{"formula": "Pt₂PdSi₆", "sg": "#139", "xc": "r²SCAN", "density [g/cm³]": 7.69, "energy above competing phases [meV/atom]": 99, "cohesive energy [eV/atom]": 5.15, "states at Fermi level [per eV per atom]": 0.25}
{"formula": "CuLuTe₂", "sg": "#156", "xc": "HSE06", "calculated least direct gap [eV]": 2.16}
{"formula": "CdRb₂SiTe₄", "sg": "#5", "xc": "r2SCAN+rVV10", "density [g/cm³]": 4.46, "cohesive energy [eV/atom]": 2.94}
{"formula": "FeNbB₃", "sg": "#63", "xc": "GGA-PBEsol", "magnetic moment [μB/atom]": 0.0}
{"formula": "Cd₂HgPd", "sg": "#139", "xc": "GGA-PBEsol", "logarithmic mean energy of the phonons that couple [meV]": 7.8, "product of λ and the phonons' mean square energy [meV²]": 33}
{"formula": "Bi2Hg3Se2Cl8", "sg": "C2/m", "xc": "r²SCAN", "density [g/cm³]": 5.73, "energy above competing phases [meV/atom]": -23, "cohesive energy [eV/atom]": 2.33}
{"formula": "Ga₂Li₃", "sg": "#166", "xc": "r2SCAN+rVV10", "density [g/cm³]": 3.61, "energy above competing phases [meV/atom]": -5, "cohesive energy [eV/atom]": 2.53, "states at Fermi level [per eV per atom]": 0.18}
{"formula": "Zr2RuRh", "sg": "Fm-3m", "xc": "r²SCAN", "magnetic moment [μB/atom]": 0.0}
{"formula": "Cs2TeS2", "sg": "Cmc21", "xc": "r2SCAN+rVV10", "density [g/cm³]": 4.27, "energy above competing phases [meV/atom]": -38, "cohesive energy [eV/atom]": 3.09}
{"formula": "Bi₂SnK₂", "sg": "#72", "xc": "r2SCAN+rVV10", "formation energy [eV/atom]": -0.4}
{"formula": "Pb₂CaTeO₆", "sg": "#148", "xc": "G0W0 with spin-orbit coupling", "calculated band gap [eV]": 4.5}
{"formula": "TlOH·H₂O", "sg": "#7", "xc": "rev-vdW-DF2", "formation energy [eV/atom]": -0.9}
{"formula": "LuLiCs₂Br₆", "sg": "#225", "xc": "r2SCAN+rVV10", "magnetic moment [μB/atom]": 0.0}
{"formula": "Sr3PbS4", "sg": "I4/mmm", "xc": "HSE06", "calculated band gap [eV]": 2.4}
{"formula": "ZnIr₄B₃", "sg": "#47", "xc": "GGA-PBEsol", "magnetic moment [μB/atom]": 0.0}
{"formula": "ZrZnN₂", "sg": "#156", "xc": "r2SCAN+D4", "volume [Å³/atom]": 13}
{"formula": "InZr₂C MAX phase", "xc": "GGA-PBE", "calculated band gap [eV]": 0.0}
{"formula": "Al₂CoZr₆", "sg": "#189", "xc": "GGA-PBEsol", "calculated band gap [eV]": 0.0}
{"formula": "AsIO₂F₄", "sg": "#5", "xc": "r2SCAN+D4", "formation energy [eV/atom]": -1.6}
{"formula": "delafossite AgFeO2", "sg": "R-3m", "xc": "r²SCAN", "density-of-states mass of the electrons [mₑ]": 2.19, "electron mass in the lightest direction [mₑ]": 0.64, "electron mass in the heaviest direction [mₑ]": 4.86, "electrons' distance to the next band at their edge [eV]": 0.39, "density-of-states mass of the holes [mₑ]": 5.19, "hole mass in the lightest direction [mₑ]": 1.67}
{"formula": "Al₂CuSrSi", "sg": "#107", "xc": "isotropic Eliashberg theory in PBEsol", "superconducting temperature by isotropic Eliashberg theory [K]": 0.0}
{"formula": "HgBaSbH", "sg": "#156", "case": "element: Ba", "xc": "r²SCAN", "lowest frequency by r2SCAN among the optical phonons at the zone's centre and the waves that double the cell [cm⁻¹]": 28}
{"formula": "CuPd₆Y₂Lu₇", "sg": "#12", "xc": "r²SCAN", "magnetic moment [μB/atom]": 0.1}
{"formula": "CoLaGe₃", "sg": "#107", "xc": "r²SCAN", "density [g/cm³]": 7.43, "energy above competing phases [meV/atom]": -45, "cohesive energy [eV/atom]": 4.63, "states at Fermi level [per eV per atom]": 0.35}